1. amorphous SiO2 with 4.1 OH per nm², Br atom (bonded to Hf; accepting an H bond from O; one of 4 alike) of intact adsorbed HfBr4, coverage 0.69 per nm²: r2SCAN ΔSCF on r2SCAN+rVV10 geometries (remark: its lab check passed, but had no case like this; one small patch, and a learned potential made the glass; the surface is metastable, as it has a lower form) core-level Br 3d5/2 binding energy (from the vacuum level of the adsorbate-free surface, calibrated to one measured line) 74.45 eV
2. loss of one H atom from adsorbed BHN(CH3)2 to the Mo(321) surface, leaving BN(CH3)2* and H*: RPBE//rev-vdW-DF2 activation barrier from the adsorbed reactant 0.16 eV
3. amorphous SiO_x network with stoichiometry x = 1.75 (represented by Si40O70), reaction Si-Si + HF → Si-F + H-Si of one molecule with one Si-Si bond, at one 2.35 Å bond picked for a low product, with the attacked Si bonded to 3 O and 1 Si, and the leaving Si to 3 O and 1 Si at angles of 106°, 111° and 113° to the bond: PBE0-D3(BJ) on r2SCAN+rVV10 geometries (remark: the glass is a bond-switching model) computed gap of the cell at Γ (before the molecule comes) 6.37 eV, computed gap of the cell at Γ (with the molecule beside it, before it reacts) 6.38 eV, computed gap of the cell at Γ (at the transition state) 6.40 eV, computed gap of the cell at Γ (in the product) 6.41 eV
4. amorphous InGaZnO4 with a low mass density of 5.53 g cm⁻³, In atom (with a share of the trapped electrons; neighbours O at 2.22, 2.23 and 2.26 Å; H at 1.82 Å; nearest metal In at 2.84 Å; 1.82 Å from the defect) at an O vacancy holding one H (charge -1; as H on metal; the missing O was bonded to 4 In; nearest metals In at 1.9 Å, In at 2.0 Å, In at 2.5 Å, In at 2.7 Å and Ga at 3.6 Å): HSE06 on r2SCAN geometries (remark: such values missed their lab check, which had only other elements; a learned potential made the glass; metals trap two of the electrons, and in HSE06 such forms are almost never as stable as charge +1; includes a lasting rearrangement of the glass) quadrupole coupling C_Q of ¹¹⁵In -348 MHz, field-gradient asymmetry η 0.34
5. trigonal YOF, Mo_Y center: HSE06 (remark: a charge may not be stable; the carriers may be the host's own) lowest stable charge -3 e
6. BeO (P6_3mc), I2 stacking fault on (0001), biaxially stretched by 2% in the plane, recurring with a period of 48 Å: r2SCAN (remark: not checked against measurements) computed band gap narrowing 0.090 eV, valence band edge relative to the perfect crystal's 0.032 eV, conduction band edge relative to the perfect crystal's -0.059 eV
7. bare monoclinic ZrO2(-111), ordered monolayer of the phosphonic acid C4H11O3P (R-PO(OH)2 → RPO3H* + H*, R = butyl, H* on a surface anion), 2.25 molecules per nm², 1 per cell: rev-vdW-DF2 (remark: protons moved, so the layer isn't quite the equation's product) number of gauche bonds in the tails 0 per cell, mean number of bonds to the surface 3 per molecule, mean bond length from the molecule's O to the surface's Zr 2.19 Å
8. Ti(C2H5)F3* → TiF3* + C2H5* on Al-terminated γ-TiAl(110): harmonic transition-state theory on RPBE//rev-vdW-DF2 (remark: may include the slab's own magnetism) log10 of the backward rate constant in s⁻¹ (300 °C, per site at unit coverages) 7.9
9. bare (-111) surface of monoclinic HfO2, reaction Hf(NMe2)4 → Hf(NMe2)3* + NMe2* (dissociative adsorption), periodic surface cell, 1.31 nm²: r2SCAN+rVV10 (remark: other bonds change too; the saddle covers only a later part of the step) Bader charge of the reacting O atom at the transition state -1.37 e, Bader charge of the reacting N atom at the transition state -1.22 e
10. Pd-doped Σ9 (221)[1-10] symmetric tilt grain boundary of fcc Cu, area per solute atom of 0.77 nm²: r2SCAN (remark: not checked against measurements) free-surface segregation energy from a substitutional site in bulk Cu (negative if bound) (solute left where the cleavage finds it) -0.12 eV
11. diamond cubic Si (Fd-3m), Au on Si's site next to interstitial H, charge -1, spin 1/2, about C1 symmetry, nucleus: Au with 1 H at 1.62 Å and 4 Si at 2.39 to 2.45 Å, part of the defect, 2.45 Å from the atom with the most spin: r2SCAN on HSE06 geometries (remark: transition-metal guests' couplings missed their lab check; the orbital term is left out, and may be large) isotropic ¹⁹⁷Au hyperfine coupling a -26.5 MHz, axial ¹⁹⁷Au hyperfine coupling b (A∥ = a + 2b) 18.0 MHz
12. atomic H adsorbed on Ru(0001) precovered with 7.9 H per nm², 1.02 nm² cell: rev-vdW-DF2 shortest bond from adsorbate H to surface Ru 1.90 Å